Calculations on cubic NiAl (111) covered by rhombohedral Al₂O₃ (0001), which rearranged with r²SCAN+rVV10 (remark: an idealized interface; this method failed its lab check) yield a high-frequency (clamped-ion) inverse interface capacitance of 1.1 m²/F and an additional equivalent oxide thickness (EOT) with clamped ions of 0.4 angstrom. Calculations on fcc Ni (100) covered by monoclinic HfZrO₄ (001) with r²SCAN+rVV10 (remark: an idealized interface; this method failed its lab check) yield a high-frequency (clamped-ion) inverse interface capacitance of -0.3 m²/F and an additional equivalent oxide thickness (EOT) with clamped ions of -0.1 angstrom. With r²SCAN+rVV10, we obtain for face-centered cubic Pt (100) covered by monoclinic Al₂O₃ (100) (remark: an idealized interface; this method failed its lab check) a high-frequency (clamped-ion) inverse interface capacitance of -0.3 m²/F and an additional equivalent oxide thickness (EOT) with clamped ions of -0.1 angstrom. With r²SCAN+rVV10, we obtain for face-centered cubic Pd (111) covered by TiO₂ (101) (P4₂/mnm) (remark: carriers leaked into the film; an idealized interface; this method failed its lab check) a high-frequency (clamped-ion) inverse interface capacitance of -1.4 m²/F and an additional equivalent oxide thickness (EOT) with clamped ions of -0.5 angstrom. With r²SCAN+rVV10, we obtain for α-Ta (100) covered by monoclinic ZrO₂ (111̄) (remark: an idealized interface; this method failed its lab check) a high-frequency (clamped-ion) inverse interface capacitance of -3.4 m²/F and an additional equivalent oxide thickness (EOT) with clamped ions of -1.2 angstrom. Calculations on α-W (111) covered by cubic C (111) with r²SCAN+rVV10 (remark: an idealized interface; this method failed its lab check) yield a high-frequency (clamped-ion) inverse interface capacitance of -4.9 m²/F and an additional equivalent oxide thickness (EOT) with clamped ions of -1.7 angstrom. Calculations on face-centered cubic Pt (111) covered by trigonal GeO₂ (101̄0) with r²SCAN+rVV10 (remark: an idealized interface; this method failed its lab check) yield a high-frequency (clamped-ion) inverse interface capacitance of -2.8 m²/F and an additional equivalent oxide thickness (EOT) with clamped ions of -1.0 angstrom. Calculations on I41/amd ZrSiO4(110) on P63mc MoN(11-20) with r²SCAN+rVV10 (remark: an idealized interface; this method failed its lab check) yield a high-frequency (clamped-ion) inverse interface capacitance of 0.1 m²/F and an additional equivalent oxide thickness (EOT) with clamped ions of 0.0 angstrom.